Within SevenNet-l3i5 (machine-learned potential), Y₂Mn₃CrSi₄ [P4̄m2] is found to have an elastic modulus C44 of 56.27 GPa, a Poisson's ratio (Voigt–Reuss–Hill average) of 0.300, a polycrystalline P-wave velocity of 6.108 km/s, a polycrystalline transverse sound velocity of 3.265 km/s and a θ_D^el of 431.6 K.

Within MACE-MPA-0+D3(BJ) (machine-learned potential), Pt₃SSe₅ [P31m] (remark: doubtful: it relaxed to a cell whose proportions differ from the given one's by over 8%) is found to have an elastic modulus C44 of 41.37 GPa and a Poisson's ratio (Voigt–Reuss–Hill average) of 0.279.

Within SevenNet-l3i5 (machine-learned potential), Zr6NiGe2 [P-62m] is found to have an elastic modulus C44 of 45.78 GPa, a Poisson's ratio (Voigt–Reuss–Hill average) of 0.365, a polycrystalline P-wave velocity of 4.974 km/s, a polycrystalline transverse sound velocity of 2.293 km/s and a θ_D^el of 283.6 K.

Within SevenNet-0 (machine-learned potential), MgSnH₆ [R3̄] is found to have an elastic modulus C44 of 25.88 GPa, a Poisson's ratio (Voigt–Reuss–Hill average) of 0.123, a polycrystalline P-wave velocity of 3.956 km/s, a polycrystalline transverse sound velocity of 2.593 km/s and a θ_D^el of 370.9 K.

B1 InP (pressurized to 1 GPa) was studied in PBEsol, where its elastic modulus C44 equals 27.56 GPa, its Poisson's ratio (Voigt–Reuss–Hill average) equals 0.307, its polycrystalline P-wave velocity equals 4.877 km/s, its polycrystalline transverse sound velocity equals 2.575 km/s and its θ_D^el equals 315.2 K. As measured, InP (F-43m) at ambient pressure has a Poisson's ratio of 0.36 and a longitudinal speed of sound of 5.13 km/s. As measured, InP (zincblende, F-43m) at ambient pressure has a transverse speed of sound of 3.103 km/s (300 K, one of two shear modes) and a Debye temperature of 420 K (273 K, calorimetric).

Within EAM (force field), Co2Pt2Cu3 [I4mm] is found to have an elastic modulus C44 of 83.56 GPa, a Poisson's ratio (Voigt–Reuss–Hill average) of 0.351, a polycrystalline P-wave velocity of 4.088 km/s, a polycrystalline transverse sound velocity of 1.958 km/s and a θ_D^el of 283.9 K.

Within PET-OMat-S (machine-learned potential), Li2InGaTe4 [I-42m] is found to have an elastic modulus C44 of 13.24 GPa, a Poisson's ratio (Voigt–Reuss–Hill average) of 0.300, a polycrystalline P-wave velocity of 3.028 km/s, a polycrystalline transverse sound velocity of 1.619 km/s and a θ_D^el of 169.3 K.

Within PET-OMat-S (machine-learned potential), YPt₂Ni [P4/mmm] is found to have an elastic modulus C44 of 79.49 GPa, a Poisson's ratio (Voigt–Reuss–Hill average) of 0.312, a polycrystalline P-wave velocity of 4.199 km/s, a polycrystalline transverse sound velocity of 2.193 km/s and a θ_D^el of 286.7 K.

Within PET-MAD-S 1.6 (machine-learned potential), RaP₂O₆ [P3̄1m] is found to have an elastic modulus C44 of 40.91 GPa, a Poisson's ratio (Voigt–Reuss–Hill average) of 0.278, a polycrystalline P-wave velocity of 6.166 km/s, a polycrystalline transverse sound velocity of 3.421 km/s and a θ_D^el of 492.2 K.

Within CHGNet 0.3.0 (machine-learned potential), SbFeO₃ [R3c] (remark: not the ground state) is found to have an elastic modulus C44 of 20.89 GPa, a Poisson's ratio (Voigt–Reuss–Hill average) of 0.345, a polycrystalline P-wave velocity of 4.113 km/s, a polycrystalline transverse sound velocity of 1.999 km/s and a θ_D^el of 285.1 K.

MgMnSi [P4/nmm] was studied in r2SCAN (remark: doubtful), where its elastic modulus C44 equals 49.30 GPa, its orbital magnetic moment of the most magnetic element equals 0.021 μ_B, its Poisson's ratio (Voigt–Reuss–Hill average) equals 0.199, its polycrystalline P-wave velocity equals 6.349 km/s, its polycrystalline transverse sound velocity equals 3.893 km/s and its θ_D^el equals 510.1 K.

HfZr₃Sb₂As₂ [P3m1] was studied in HSE06, where its elastic modulus C44 equals 114.1 GPa, its Poisson's ratio (Voigt–Reuss–Hill average) equals 0.268, its polycrystalline P-wave velocity equals 5.061 km/s, its polycrystalline transverse sound velocity equals 2.849 km/s and its θ_D^el equals 337.2 K.

Within SevenNet-0 (machine-learned potential), Ba₆CdBiSb [P6̄] is found to have an elastic modulus C44 of 10.65 GPa, a Poisson's ratio (Voigt–Reuss–Hill average) of 0.334, a polycrystalline P-wave velocity of 2.392 km/s, a polycrystalline transverse sound velocity of 1.194 km/s and a θ_D^el of 112.3 K.

Within PET-OMat-S (machine-learned potential), Rb₃TaSeTe₃ [R3m] is found to have an elastic modulus C44 of 6.70 GPa, a Poisson's ratio (Voigt–Reuss–Hill average) of 0.319, a polycrystalline P-wave velocity of 1.979 km/s, a polycrystalline transverse sound velocity of 1.020 km/s and a θ_D^el of 96.39 K.

Within PET-OMAD-S (machine-learned potential), CdTiBr₆ [R3̄] is found to have an elastic modulus C44 of 15.19 GPa, a Poisson's ratio (Voigt–Reuss–Hill average) of 0.256, a polycrystalline P-wave velocity of 2.993 km/s, a polycrystalline transverse sound velocity of 1.713 km/s and a θ_D^el of 188.3 K.

Within PET-OMat-S (machine-learned potential), NaRhS₂ [R3̄m] is found to have an elastic modulus C44 of 24.91 GPa, a Poisson's ratio (Voigt–Reuss–Hill average) of 0.282, a polycrystalline P-wave velocity of 5.031 km/s, a polycrystalline transverse sound velocity of 2.771 km/s and a θ_D^el of 350.8 K.

Within PET-OMat-S (machine-learned potential), Ba2SrSb2 [P-3m1] is found to have an elastic modulus C44 of 14.88 GPa, a Poisson's ratio (Voigt–Reuss–Hill average) of 0.322, a polycrystalline P-wave velocity of 2.923 km/s, a polycrystalline transverse sound velocity of 1.499 km/s and a θ_D^el of 141.9 K.

Within PET-OMat-S (machine-learned potential), UAgP₂ [I4/mmm] is found to have an elastic modulus C44 of 49.79 GPa, a Poisson's ratio (Voigt–Reuss–Hill average) of 0.288, a polycrystalline P-wave velocity of 4.221 km/s, a polycrystalline transverse sound velocity of 2.304 km/s and a θ_D^el of 291.7 K.

Within PET-OMat-S (machine-learned potential), VNi₄S₄ [I4̄2m] is found to have an elastic modulus C44 of 46.43 GPa, a Poisson's ratio (Voigt–Reuss–Hill average) of 0.322, a polycrystalline P-wave velocity of 5.865 km/s, a polycrystalline transverse sound velocity of 3.008 km/s and a θ_D^el of 404.0 K.

Mn3Sn2S2 [R-3m] was studied in SevenNet-l3i5 (machine-learned potential), where its elastic modulus C44 equals 21.71 GPa, its Poisson's ratio (Voigt–Reuss–Hill average) equals 0.370, its polycrystalline P-wave velocity equals 4.560 km/s, its polycrystalline transverse sound velocity equals 2.071 km/s and its θ_D^el equals 271.2 K.

BaFeTeO₆ [P312] was studied in PBEsol, where its elastic modulus C44 equals 35.30 GPa, its highest spin magnetic moment among all atomic sites equals 1.688 μ_B, its Poisson's ratio (Voigt–Reuss–Hill average) equals 0.317, its polycrystalline P-wave velocity equals 5.436 km/s, its polycrystalline transverse sound velocity equals 2.815 km/s and its θ_D^el equals 386.2 K.

Within PET-MAD-S 1.6 (machine-learned potential), Ag₅Au₃ [P4/mmm] is found to have an elastic modulus C44 of 35.93 GPa, a Poisson's ratio (Voigt–Reuss–Hill average) of 0.372, a polycrystalline P-wave velocity of 3.147 km/s, a polycrystalline transverse sound velocity of 1.419 km/s and a θ_D^el of 183.3 K.

FrK₂NbO₄ [I4̄2m] was studied in PET-MAD-S 1.6 (machine-learned potential), where its elastic modulus C44 equals 5.28 GPa, its Poisson's ratio (Voigt–Reuss–Hill average) equals 0.376, its polycrystalline P-wave velocity equals 3.332 km/s, its polycrystalline transverse sound velocity equals 1.484 km/s and its θ_D^el equals 177.5 K.

Within SevenNet-0 (machine-learned potential), Mn9Cd3CN2 [P-3m1] is found to have an elastic modulus C44 of 51.90 GPa, a Poisson's ratio (Voigt–Reuss–Hill average) of 0.309, a polycrystalline P-wave velocity of 4.974 km/s, a polycrystalline transverse sound velocity of 2.613 km/s and a θ_D^el of 370.3 K.